Computed values

RuTiSn2Ba4O12 (space group #139); r2SCAN meta-GGA (remark: doubtful: it includes the strain energy of another functional's geometry); energy of mixing from Ba2SnTiO6 and Ba2SnRuO6 in the P4/mmm structure: -3.944 meV/atom